DFT results

Crystal & Symmetry & Theory & Result \\
\hline
Cl6 Cs1 La1 Tl2 & R3 & r2SCAN+rVV10 shifted to the HSE06 gap & ordinary index n$_o$ at 589 nm (E ⊥ c) 1.82; refractive index n in the crystallographic c direction at λ = 589 nm 1.79 \\
C10H12La2O16 & P21/c & r2SCAN+rVV10 & m*$_{DOS}$ (electrons) 13 m0; effective density of states for electrons at T = 300 K 1.2e+21 per cm³; E$_{CB2}$ − E$_{CB1}$ 0.00 eV; hole eff. mass 9.3 m0; density of states effective mass of holes 11 m0; effective valence band density of states (300 K) 9e+20 per cm³ \\
Ag1 Au1 Ba4 O1 & Cmcm & r2SCAN & occupation n_2p per O atom 5.3; O 2p-band center vs. E$_F$ (occupied states) -3.79 eV \\
Cl1 N3 Nd6 S4 & Pnma & r2SCAN & b-axis hole effective mass 2.9 m0; hole effective mass along the a axis 26 m0; effective mass of holes in the c direction 26 m0 \\
Ba1 Pt4 Sn4 & P4$_2$/n & r2SCAN & Ba 5d PDOS at E$_F$ (states/eV/Ba atom) 0.42; Pt 5d PDOS at E$_F$ (states/eV/Pt atom) 0.19; Sn 5s PDOS at E$_F$ (states/eV/Sn atom) 0.037; Sn 5p PDOS at E$_F$ (states/eV/Sn atom) 0.31 \\
Sr2FeO3F & P4/nmm & HSE06 & calculated minimum direct band gap 3.89 eV \\
Pt5 W1 Zn4 & P4/mmm & r2SCAN & average Bader charge of W 1.00 e; average Bader charge of Pt -0.71 e; average Bader charge of Zn 0.64 e \\
Ca4 In1 Sn3 & Pmm2 & r2SCAN & average volume per atom 31 Å3/atom \\